crystal; symmetry; system; theory; remark; result
YTiRuAg; P4mm; -; PBEsol; -; "c13 95.77 GPa; c33 154.0 GPa; c44 41.25 GPa; direction-averaged ω_p 4.000 eV; in-plane Drude plasma frequency 4.160 eV; ⟨ρλ⟩ (orientational average) 11.12 10⁻¹⁶ Ω m²"
HgCdMgTe3; Imm2; -; HSE06; -; calculated smallest valence-to-conduction band gap at the same k-point 1.396 eV
Cd3Mg2SSe4; R3m; (0001)-plane biaxial strain: -1.5%; r2SCAN; -; "lattice parameter a 4.181 angstrom; cell length c 52.72 angstrom; crystal density 4.581 g/cm3; mean NN distance 2.568 angstrom; minimum first-shell coordination distance d_min of Mg 2.510 angstrom; longest Mg–neighbour distance in the first coordination sphere 2.570 angstrom"
Ga2AuZnBa; Imm2; -; vdW-DF2; -; atomic volume 26.2 A^3/atom
GaAg3; Pm-3m; -; vdW-DF3-opt1; -; "electronic density of states near the Fermi level (within about 0.2 eV) 0.318 states/eV per atom; mean Fermi velocity ⟨v_F⟩ 11.23 10⁵ m/s"
In2Mg6Eu; P4/mmm; -; PBEsol+SOC; doubtful; electronic density of states near the Fermi level (within about 0.2 eV) 0.744 states/eV per atom
Ca3PI3; Pmm2; -; LDA; -; calculated smallest valence-to-conduction band gap at the same k-point 1.978 eV
scandium orthoniobate; C2/c; -; rev-vdW-DF2; doubtful: it includes the strain energy of another functional's geometry; formation energy -3.19 eV per atom